Simulation summary

V_Se near the a-Al$_{2}$O$_{3}$/1L-WSe$_{2}$ interface (at a depth of 1.6 Å in single-layer WSe$_{2}$ from interface 1) was studied in r2SCAN+rVV10 (remark: one site in one model; shallow levels aren't counted; includes a wider rearrangement of the stack), where its thermodynamically stable charge state for a Fermi energy at the VBM of single-layer WSe$_{2}$ equals 0.00 e and its lowest-energy charge state when the Fermi level is at the conduction band edge of the WSe$_{2}$ monolayer equals -1 e.